conversion of adsorbed CCHCH2CHCCHCHC and adsorbed oxygen into adsorbed CCHCHCHCCHCHC and adsorbed OH on Pt(111) | r²SCAN+rVV10//rev-vdW-DF2 (remark: the same calculation in rev-vdW-DF2 missed its lab check) | activation barrier from reactants adsorbed at infinite separation 1.82 eV
reaction HfCp2Cl2* + SiH3* → HfCp2Cl* + SiH3Cl* on Si-terminated HfSi(210) (axes b < c < a) | rev-vdW-DF2 (remark: this method missed its lab check; only an estimate, as no saddle converged) | activation barrier from reactants adsorbed at infinite separation 1.17 eV
reaction Rh(acac)(cod)* + O* → Rh(acac)* + cyclo[CH(O)CH2CH2CHCHCH2CH2CH]* on Rh(111) precovered with 7.6 O per nm², 1.57 nm² cell, acac: acetylacetonate, cod: 1,5-cyclooctadiene | r²SCAN+rVV10//rev-vdW-DF2 (remark: the same calculation in rev-vdW-DF2 missed its lab check on clean surfaces' barriers; the layer rearranges into a higher form than its reference, and a lower one may exist; the layer has a lower arrangement that the search missed; the barrier may be too high, as the path starts above the reactants' lowest state; the search may have missed a lower arrangement of the layer; the barrier may be too low, as DFT didn't follow the whole path; DFT didn't follow the whole path; the slab's lower magnetic state isn't used) | activation barrier from reactants adsorbed at infinite separation 3.94 eV
reaction HF* + O* → OH* + F* on Al/Cu-terminated θ-CuAl2(101) | RPBE//rev-vdW-DF2 | activation barrier from reactants adsorbed at infinite separation 0.11 eV
the reaction Al(CH3)3* + MoO2I2* → Al(CH3)3I* + MoO2I* on Mo(111) | rev-vdW-DF2 (remark: this method missed its lab check; a bond is so stretched that an adsorbate may be little more than its pieces; the barrier may be far too high, as the path may not begin at the reactant's lowest pose; only an estimate, as no saddle converged; further bonds break past the saddle) | activation barrier from reactants adsorbed at infinite separation 3.23 eV
Co(CH2CHCH2)(CO)3 + H → Co(CO)3 + CH3CHCH2 reaction with all species adsorbed on Co/Si-terminated CoSi2(110) | optB88-vdW//rev-vdW-DF2 (remark: the same calculation in rev-vdW-DF2 missed its lab check; an adsorbed state has a lower form, perhaps behind a barrier; the path may rise further; only an estimate, as no saddle converged) | activation barrier from reactants adsorbed at infinite separation 0.28 eV
reaction Si2H6* + Br* → SiH3SiH2* + HBr* on Si-terminated tetragonal MoSi2(112) precovered with 6.5 Br per nm², 1.24 nm² cell | r²SCAN+rVV10//rev-vdW-DF2 (remark: the same calculation in rev-vdW-DF2 missed its lab check on clean surfaces' barriers; the surface itself rearranges; the layer has a lower arrangement that the search missed; the barrier may be too high, as the path starts above the reactants' lowest state; the layer rearranges into a higher form than its reference, and a lower one may exist) | activation barrier from reactants adsorbed at infinite separation 2.11 eV
the reaction AlI2* + NiCl2* → AlClI2* + NiCl* on Al-terminated NiAl(100) | rev-vdW-DF2 (remark: this method missed its lab check; an adsorbate has partly split) | activation barrier from reactants adsorbed at infinite separation 0.41 eV
surface step Si2H6* + I* → SiH3SiH2* + HI* on the Si-terminated Mo3Si(110) surface carrying 5.9 preadsorbed I per nm², 1.35 nm² cell | r²SCAN+rVV10//rev-vdW-DF2 (remark: the same calculation in rev-vdW-DF2 missed its lab check on clean surfaces' barriers; it may split as it lands; the barrier may be too high, as the path starts above the reactants' lowest state; the layer rearranges into a higher form than its reference, and a lower one may exist) | activation barrier from reactants adsorbed at infinite separation 1.42 eV
cyclo[C(CH(CH2)(CH3))CHCHC(CH3)CHCH]* + O* → cyclo[C(C(CH2)(CH3))CHCHC(CH3)CHCH]* + OH* on Ru(10-15) | RPBE//rev-vdW-DF2 (remark: a lower path, on which other bonds change too, may exist) | activation barrier from reactants adsorbed at infinite separation 2.29 eV
the reaction Ir(hfac)* + O* → Ir(CF3C(O)CC(CF3)O)* + OH* on Ir(100), hfac: hexafluoroacetylacetonate | rev-vdW-DF2 (remark: this method missed its lab check) | activation barrier from reactants adsorbed at infinite separation 1.03 eV
Langmuir–Hinshelwood step Al(CH3CH(CH2)CH3)2* + RuF5* → Al(CH3CH(CH2)CH3)2F* + RuF4* on the Al-terminated RuAl(100) slab | optB88-vdW//rev-vdW-DF2 (remark: the same calculation in rev-vdW-DF2 missed its lab check; a lower minimum lies just before the saddle; only an estimate, as no saddle converged) | activation barrier from reactants adsorbed at infinite separation 0.16 eV